Calculations on Ga5RhLa in P4/mmm with PET-OMAD-S (machine-learned potential) yield an elastic constant C44 of 51.09 GPa, a Poisson's ratio (Hill average) of 0.262, a longitudinal speed of sound in a polycrystal of 4.481 km/s, a transverse speed of sound in a polycrystal of 2.545 km/s and an elastic Debye temperature of 317.3 K.